Simulation summary

When Cs3AgCo2Br8 [P-3m1] is calculated with r2SCAN+U+rVV10 shifted to the HSE06 gap, the n∞ is 1.79, the ε∞ is 3.21, the 589 nm refractive index is 1.84, the static electronic birefringence is 0.033, the double refraction for 589 nm light is 0.035 and the Abbe number Vd is 25.
When TiRuRh2 [P4/mmm] is calculated with r2SCAN, the E_f is -0.5 eV/atom.
We ran r2SCAN on Sc2VFe3 [P63/mmc] and found that its C11 is 202 GPa, its C12 is 61.1 GPa, its C13 is 51.1 GPa, its C33 is 161 GPa and its C44 is 41.2 GPa.
When LuMnGe2 [Cmmm] is calculated with r2SCAN, the Lu 5d PDOS per atom integrated over occupied states is 2.3, the band center ε_5d − EF of occupied Lu states is -3.00 eV, the Lu 4f PDOS per atom integrated over occupied states is 14, the band center ε_4f − EF of occupied Lu states is -4.89 eV, the Mn 3d PDOS per atom integrated over occupied states is 5.6 and the band center ε_3d − EF of occupied Mn states is -2.89 eV.